Computed values

amorphous InGaZnO4 (cooled at 3 K/ps), Ga atom (bonded to 4 O; 3.54 Å from the defect) at an O vacancy (charge 0; the missing O was bonded to 1 In, 1 Ga and 2 Zn; nearest metals Ga at 1.6 Å, Zn at 1.9 Å, Zn at 2.5 Å, In at 2.5 Å and Ga at 3.5 Å)
functional: r2SCAN meta-GGA
remark: not checked against measurements; a learned potential made the glass; with the core hole its sign may differ
initial-state Ga 1s binding-energy shift (relative to its element's mean in the defect-free film): -0.24 eV
initial-state Ga 1s binding-energy shift (relative to the same atom without the defect): 0.04 eV